Simulation summary

According to r2SCAN meta-GGA, polar orthorhombic (Pca21) Hf0.25Zr0.75O2 with Al on 6.25% of the cation sites and compensating vacancies on 1.56% of the O sites (stress-free, one quasi-random Zr23Hf7Al2O63 cell, single domain, axis 1 the long one and 3 along the polarization as counted from fluorite) (remark: not checked against measurements) has an elastic constant C44 of 70 GPa, an elastic constant C55 of 51 GPa and an elastic constant C66 of 91 GPa. According to DFT-LDA, HfO2 (polar orthorhombic, No. 29) doped with Sc and V on 3.12% and 3.12% of the cation sites respectively (stress-free, one quasi-random Hf30ScVO64 cell, single domain, axis 1 the long one and 3 along the polarization as counted from fluorite) (remark: not checked against measurements) has an elastic constant C44 of 87 GPa, an elastic constant C55 of 81 GPa and an elastic constant C66 of 132 GPa. According to DFT (PBEsol), polar orthorhombic (Pca21) ZrO2 with Sc on 6.25% of the cation sites and H on 3.12% of the anion sites (stress-free, one quasi-random Zr30Sc2O62H2 cell, single domain, axis 1 the long one and 3 along the polarization as counted from fluorite) (remark: not checked against measurements) has an elastic constant C44 of 78 GPa, an elastic constant C55 of 81 GPa and an elastic constant C66 of 114 GPa. At the r2SCAN+rVV10 level, polar o-HfO2 with 12.5% of the cations replaced by Y and 3.12% of the O sites left vacant as compensation ((001) film at +2% biaxial strain, one quasi-random Hf28Y4O62 cell, single domain, axis 1 the long one and 3 along the polarization as counted from fluorite) (remark: not checked against measurements) shows an elastic constant C44 of 77 GPa, an elastic constant C55 of 53 GPa and an elastic constant C66 of 93 GPa.